r²SCAN gives Mg2 Pd3 Sc1 (No. 65) an E_f of -0.80 eV per atom.
HSE predicts that As4 Cu2 O16 Zn3 (No. 1) has a theoretical Eg^dir of 2.13 eV and a theoretical Eg^SOC of 2.09 eV.
r²SCAN predicts that Co1 Si1 (No. 62) has a volume per atom of 11.5 Å3/atom.
r²SCAN gives Cr2AlB2 MAB phase a shortest B–B distance of 1.76 Å, a minimum Cr–B interatomic distance of 2.16 Å and a minimum Al–B interatomic distance of 2.26 Å.
r²SCAN gives Ca2Pt2Ga3Ge (Cm) a B0 of 77 GPa.
r2SCAN shifted to the HSE06 gap gives C1 N2 Yb1 (No. 62) a theoretical onset energy in excess of the band gap Eg of 0.14 eV, a lowest photon energy with direct absorption coefficient α_dir ≥ 10 μm⁻¹ of 2.68 eV, an absorption coefficient at 589 nm from direct transitions of 0.00 per μm and an ideal PCE at 0.5 μm absorber thickness (direct transitions only) of 10.6 %.
r²SCAN gives Al2 O6 Si1 Zn1 (No. 15) a B/G ratio of 2.00, a longitudinal wave speed cL of 5.78 km/s, a shear wave velocity of 3.16 km/s, an average sound velocity of 3.53 km/s, a Debye temperature of 430 K and a minimum lattice thermal conductivity κ_min of 1.1 W/(m·K).
r²SCAN gives O4 Rb3 Ta1 (No. 62) a n(Rb 4p) per atom summed over filled states of 6.0, a DOS-weighted average of E − E_VBM over occupied Rb 4p states of -9.14 eV, a n(Ta 5d) per atom summed over filled states of 2.6, a DOS-weighted average of E − E_VBM over occupied Ta 5d states of -2.08 eV, a n(O 2p) per atom summed over filled states of 5.0 and a DOS-weighted average of E − E_VBM over occupied O 2p states of -1.07 eV.
r²SCAN gives Hf1 Sn1 Zn2 (No. 123) a density of electronic states at εF of 0.30 per eV per atom.
r²SCAN gives Ba2 Pd1 Pt1 Sn4 (No. 38) a C44 of 8.0 GPa, a C55 of 16.4 GPa and a C66 of 46.3 GPa.
r²SCAN predicts that ordered Ba0.5Ca0.5Sn2 (No. 216) has a reflectance at 450 nm of 55 %, a reflectance at 550 nm of 68 %, a reflectance at 633 nm of 75 % and a reflectance at 650 nm of 76 %.
r2SCAN shifted to the HSE06 gap predicts that Ca1 O6 Sr2 W1 (No. 12) has a b-axis refractive index at 589 nm of 2.05, a refractive index at 589 nm in a direction 13° from the a axis of 2.06 and a n (λ = 589 nm, E at 48° to c) of 2.07.
r²SCAN predicts that Mo3 Rh4 (No. 71) has a reflectance at 450 nm of 67 %, a reflectance at 550 nm of 67 %, a reflectance at 633 nm of 69 % and a reflectance at 650 nm of 69 %.
r²SCAN predicts that BaAgGa2 (R-3m) has an optical absorption per unit volume of a small spherical particle in water between 400 and 700 nm of 19 μm²/μm³ and an optical absorption per unit volume of a small spherical particle in water between 700 and 1350 nm of 8.6 μm²/μm³.
r²SCAN gives SrAc2H4S2 (I4/mmm) a volume per atom of 19.2 Å3/atom.
r²SCAN gives C3 N1 Nb6 (No. 146) a volume per atom of 12.9 Å3/atom.